amorphous SiO2 with 4.1 OH per nm², reaction [C4H12NSi]* + Ru(cymene)(chd) → [C4H12NSi]Ru(cymene)* + chd (Ru(cymene)(chd) = (1,3-cyclohexadiene)(p-cymene)ruthenium) at a full inhibitor layer of bis(dimethylamino)dimethylsilane (bound by SiMe2(NMe2)2 + H* → SiC4H12N* + C2H7N; 2.1 per nm²), less one molecule per cell,, 1.45 nm² cell, gas at 10 Pa by transition-state theory on rev-vdW-DF2//r²SCAN+rVV10 (remark: not checked against measurements; from a constrained structure, not a true saddle; one patch of a glass that a learned potential made; the reference layer relaxed to a lower form; the slab has a lower form; the true top may be higher; with estimated vibrations) => decadic logarithm of the rate coefficient in s⁻¹ for reaction out of the adsorbed state at 250 °C -13.7